DFT results

[r2SCAN, quasi-harmonic to first order] Rh₄Zn₃Ge (P4/mmm): direction-averaged linear expansion coefficient α_L(300 K) computed with the r2SCAN functional = 10.9 ×10⁻⁶ K⁻¹, mean linear CTE (300–1000 K, r2SCAN) = 11.4 ×10⁻⁶ K⁻¹, mode-averaged Grüneisen parameter at 300 K calculated with the r²SCAN functional = 2.22, (∂P/∂T)_V at 300 K (r2SCAN) = 6.54 MPa/K
[r2SCAN, quasi-harmonic to first order] HfZr₄N₄ (C2/m): direction-averaged linear expansion coefficient α_L(300 K) computed with the r2SCAN functional = 6.3 ×10⁻⁶ K⁻¹, mean linear CTE (300–1000 K, r2SCAN) = 7.4 ×10⁻⁶ K⁻¹, mode-averaged Grüneisen parameter at 300 K calculated with the r²SCAN functional = 1.61, (∂P/∂T)_V at 300 K (r2SCAN) = 4.11 MPa/K
[r2SCAN+rVV10, quasi-harmonic to first order] IrSb₂ (P2₁/c): direction-averaged linear expansion coefficient α_L(300 K) computed with the r2SCAN functional = 6.2 ×10⁻⁶ K⁻¹, mean linear CTE (300–1000 K, r2SCAN) = 6.5 ×10⁻⁶ K⁻¹, mode-averaged Grüneisen parameter at 300 K calculated with the r²SCAN functional = 1.39, (∂P/∂T)_V at 300 K (r2SCAN) = 2.46 MPa/K
[r2SCAN, quasi-harmonic to first order] Gd2CI (P63/mmc): direction-averaged linear expansion coefficient α_L(300 K) computed with the r2SCAN functional = 13.4 ×10⁻⁶ K⁻¹, mean linear CTE (300–1000 K, r2SCAN) = 14.0 ×10⁻⁶ K⁻¹, mode-averaged Grüneisen parameter at 300 K calculated with the r²SCAN functional = 1.59, (∂P/∂T)_V at 300 K (r2SCAN) = 2.60 MPa/K